Benchmark for TbFe4P12 (Im-3)

Lattice constant a
- calculated, PBE: 7.782 Å
- expt.: 7.793 Å (filled skutterudite)